DFT results

Calculations on the (Va_{O} + N_{O}) complex in sapphire (Al2O3) (charge +1, C1 symmetry) with HSE06 at r²SCAN's lattice yield a ⟨d(N–Al)⟩ over 3 Al neighbors of the defect N of 1.857 Å.